{"compound": "CdCuZn2O4", "space_group": "P2/m", "system": "at a pressure of 8 GPa", "method": "SOGGA", "density of states within about 0.2 eV of the Fermi level [states/eV per atom]": 0.455}
{"compound": "Cr3Re4", "space_group": "I4/mmm", "method": "r²SCAN", "density of states within about 0.2 eV of the Fermi level [states/eV per atom]": 0.965}
{"compound": "TiRh3", "space_group": "Pm-3m", "method": "HSE03", "density of states within about 0.2 eV of the Fermi level [states/eV per atom]": 0.638, "mean Fermi velocity [10⁵ m/s]": 5.427}
{"compound": "TiMnSe4", "space_group": "C2/m", "method": "PBEsol+SOC", "density of states within about 0.2 eV of the Fermi level [states/eV per atom]": 0.425, "largest spin moment on one atom [μB]": 2.931, "largest orbital moment on one atom, in size [μB]": 0.045}
{"compound": "ordered W0.5Mo0.5Te2", "system": "two-dimensional (2D) nanosheet", "method": "WC", "density of states within about 0.2 eV of the Fermi level [states/eV per atom]": 0.160}
{"compound": "Hf5Os4Co", "space_group": "P4/mmm", "system": "ε_biax = +3% in the (001) plane, all other strains zero", "method": "HSEsol", "remark": "doubtful", "density of states within about 0.2 eV of the Fermi level [states/eV per atom]": 0.195}
{"compound": "Ru2Te3", "space_group": "R-3", "method": "GGA-PBEsol", "density of states within about 0.2 eV of the Fermi level [states/eV per atom]": 0.777}
{"compound": "Sc2RuAlO6", "space_group": "R-3", "method": "GGA-PBEsol", "density of states within about 0.2 eV of the Fermi level [states/eV per atom]": 0.573, "spin polarisation near the Fermi level [%]": -94.35, "largest spin moment on one atom [μB]": 0.734}
{"compound": "V6NiSi", "space_group": "Pm-3", "method": "r²SCAN", "density of states within about 0.2 eV of the Fermi level [states/eV per atom]": 1.095, "spin polarisation near the Fermi level [%]": 33.28, "largest spin moment on one atom [μB]": 0.354}
{"compound": "Sr2Pd4As3Pb", "space_group": "P-4m2", "method": "GGA-PBEsol", "density of states within about 0.2 eV of the Fermi level [states/eV per atom]": 0.560}
{"compound": "LaHgGa2Al4", "space_group": "P4/mmm", "method": "vdW-DF-C09", "density of states within about 0.2 eV of the Fermi level [states/eV per atom]": 0.349}
{"compound": "TaAg", "space_group": "P4/nmm", "system": "constrained to the TaPd lattice", "method": "BLYP", "density of states within about 0.2 eV of the Fermi level [states/eV per atom]": 0.796, "mean Fermi velocity [10⁵ m/s]": 4.244}